DFT results

compound; space group; system; method; remark; result
monoclinic indium gallium zinc oxide; P2/m, #10; pair made of a Li atom occupying a Zn lattice site and a W atom occupying an In lattice site, Ga and Zn ordered in rows, charge +1, spin 1/2, on the In site with 6 O at a mean 2.19 Å, about C1 symmetry, nucleus: Zn with 4 O at 1.94 to 2.06 Å, 3.51 Å from the atom with the most spin; PBEsol on HSE06 geometries; sensitive to the k-mesh; "quadrupole coupling constant of ⁶⁷Zn 10.5 MHz; net spin within the atom's Voronoi cell 0.002 electrons"
Ga-doped wurtzite CdSe (P6₃mc) with Ga on 2.78% of the Cd sites (4.9×10²⁰ cm⁻³); -; periodically repeated neutral impurity, at the pure host's r2SCAN+rVV10 lattice constants, SOC not included; r2SCAN meta-GGA; the same calculation in HSE06 missed its lab check; "calculated host band gap change from the same number of free electrons alone (jellium countercharge, no dopant atoms) -0.014 eV; optical band gap widening (undoped host, same electron concentration, jellium background) 1.230 eV; electron optical mass in the jellium-doped pure host at equal carrier density 0.332 m_e; unscreened plasma energy E_p of the undoped host with an equal conduction-electron density on a uniform positive background 1.42 eV"
Rh; Fm-3m; triangular 6-atom Rh islands on the (111) surface, unreconstructed, one layer high on the crystal's own sites, 6×6 cell, one bounded by A steps (square microfacets) and one by B steps (triangular microfacets); RPBE on rescaled PBEsol geometries; "not checked against measurements; includes the corners and the periodic images"; "island energy difference ΔE (A-type minus B-type steps) 278 meV; excess energy of the island bounded by A steps over that bounded by B steps, per atomic spacing of total edge length 26.8 meV"
bixbyite diindium trioxide; -; Zn atom occupying an In lattice site, In site with O coordination number 6 and average bond distance 2.19 Å, supercell moment 2 μB for charge +1, 1 μB for charge 0; HISS + one-dimensional multiphonon theory with HSE06 coupling; "the same atoms are lower as another defect; the carrier changes its orbital on the way; the host also self-traps holes; from an extrapolated curve; such values missed their lab check badly, and real capture can be far faster"; hole trapping cross-section at 300 K, direct multiphonon mechanism, trap charge 0 before capture 2.1e-15 cm²
amorphous mixed oxide of indium, gallium and zinc in the atomic proportions 3:2:1; -; "In atom (with a share of the trapped electrons; neighbours O at 2.16, 2.20, 2.24, 2.32 and 2.55 Å; nearest metal In at 2.94 Å; 1.67 Å from the defect) at an O vacancy with one H 2.4 Å away (charge -1; as H on metal; the missing O was bonded to 1 In, 1 Ga and 2 Zn; the metals nearest to the vacant site are In at 1.7 Å, In at 1.9 Å, Ga at 2.5 Å, In at 2.5 Å and In at 3.4 Å)"; LAK on r²SCAN geometries; "such values missed their lab check, which had only other elements; a learned potential made the glass; it may ionize in a larger cell; metals trap two of the electrons, and in HSE06 such forms are almost never as stable as charge +1"; "¹¹⁵In nuclear quadrupole coupling constant (C_Q) 154 MHz; asymmetry η_Q of the quadrupole coupling tensor 0.73"
Zr2Al2O7 in the amorphous state; -; reaction Al-O + HCl → Al-Cl + H-O of one molecule with one Al-O bond, one site selected for a low-lying product, d(Al–O) = 1.83 Å, attacked Al with 5 O neighbors, leaving O with 2 Al and 1 Zr, ∠ at O = 111° and 127° from this bond; PBE0-D3(BJ) on r²SCAN+rVV10 geometries; "the same calculation in r2SCAN+rVV10 missed its lab check on reaction energies; a learned potential made the glass; other bonds change too; the search is unsure in glasses with a metal; the molecule splits at another bond first; the attacked bond doesn't fully break"; energy of reaction from the separated gas molecule and glass, negative when energetically favored -0.32 eV
amorphous In-Ga-Zn oxide (In:Ga:Zn = 1:2:1); -; "In atom (bonded to 6 O; to 5 O without the defect; 2.74 Å from the defect) at an O vacancy with two H 2.2 and 4.7 Å away (charge +2; as one H on metal and a hydroxyl; the missing O was bonded to 2 In, 1 Ga and 1 Zn; the metals nearest to the vacant site are Zn at 2.0 Å, Ga at 2.1 Å, In at 2.5 Å, In at 2.9 Å and Ga at 3.2 Å)"; r2SCAN meta-GGA; "not checked against measurements; a learned potential made the glass; without the cell's charged background, about 0.2 eV higher per unit of positive charge; with the core hole its sign may differ"; "initial-state In 1s core-level binding energy shift relative to the In average in the defect-free film 0.65 eV; In 1s binding energy shift without final-state effects, relative to the same atom in the absence of the defect 0.69 eV"
AlH2(hfac) adsorbed on Al/Cu-terminated θ-CuAl2(101); -; hfac: hexafluoroacetylacetonate; rev-vdW-DF2; this method missed its lab check; "binding energy to the surface (negative if bound) -2.02 eV; E_form (ref. Al(s), H2O(g), CH4(g), HF(g), H2(g)) 6.76 eV"
clean (-111) facet of m-ZrO2; -; band of the Hf-Cl stretch of Cl bonded to Hf (one mode per cell) at the reacting site after the step HfCl3* → HfCl2* + Cl* (earlier: HfCl4 dissociates at its bond to Cl), 1.3 nm² per periodic cell; rev-vdW-DF2; the product may have lower forms; mean bond distance of the stretching bonds 2.334 Å
rearranged form of amorphous SiO2 with F; -; one impact of a neutral 5 eV F atom, incident along the normal, on a line that passes 0.56 Å from F 1.4 Å below the top and 0.92 Å from Si 2.3 Å below the top, slab at 0 K; PBEsol on r²SCAN geometries; "not checked against measurements; one trajectory, not a mean; a learned potential made the glass"; irreversible energy change: relaxed slab with the F and all ejecta at rest, over the untouched slab and the free projectile -1.18 eV
7.6×10²⁰ cm⁻³ Mg-doped SiC (polytype 3C, F-43m, Si-site dopant fraction 1.56%); -; periodic dopants in charge state q = 0, undoped lattice parameters from r2SCAN, w/o SOC; LAK on r²SCAN geometries; "not checked against measurements; one dopant per cell can't show mixed charge states"; host-band free-carrier count per dopant 0.00
InN(0001)-2×2, N adatom structure, H-covered; -; "reaction B(C2H5)3(g) + H* → B(C2H5)2* + C2H6(g) (exchange with a surface group; the molecule's C atom bonds to the surface group's H atom, and the rest of the molecule stays on the surface) at a surface N adatom, in-plane supercell area 1.30 nm²"; transition-state theory on HSE06-D3(BJ)//r²SCAN+rVV10; not checked against measurements; "log10 k (s⁻¹) for barrier crossing from the adsorbed state, 400 °C -1.0; log10 k (s⁻¹) for barrier crossing from the adsorbed state, 550 °C 1.7; log10 k (s⁻¹) for barrier crossing from the adsorbed state, 700 °C 3.5"